Computed values

[DFT-PBE] InAl₂As₃ (Imm2, no. 44): unit cell dimension a = 4.151 Å, b lattice parameter = 12.45 Å, c = 5.875 Å, D_calc = 4.306 g/cm³, mean NN distance = 2.505 Å